According to DFT-PBEsol, CdMgCs2As2 in P-4m2 has a volume of 30.3 Å³/atom.

At the DFT-HSE06 level, the point defect Si_Ge[0] (site 3 of 7) in Ge7Si5 in Pm (24-atom simulation cell) shows a computed widest gap near the Fermi level of 1.033 eV and a computed gap between filled and empty levels of 1.033 eV.

At the DD-r2SCANH level, a neutral S vacancy (site 6 of 7) in Cd5Zn3S7Se in P3m1 (48-atom cell) shows a computed widest gap near the Fermi level of 2.191 eV and a computed gap between filled and empty levels of 2.191 eV.

According to DFT-HSE06, a Zr8Sc(001) slab in I4/mmm (thickness t = 8.8 Å) has a density of states within about 0.2 eV of the Fermi level of 1.394 states/eV per atom.